Calculated properties

crystal & case & functional & remark & 295 K resistivity of a 5 nm-thick film [uOhm cm] & 295 K resistivity of a 10 nm-thick film [uOhm cm] & 295 K resistivity of a 20 nm-thick film [uOhm cm] \\
\hline
L12 Au$_3$Cu & (001)-oriented single crystal, current in the (001) plane at 90° to [100], completely diffuse boundary scattering at the surfaces & r2SCAN + a Boltzmann size-effect model & not checked against measurements; its bulk resistivity comes from a calculation that missed its lab check & 13.1 & 9.60 & 7.40 \\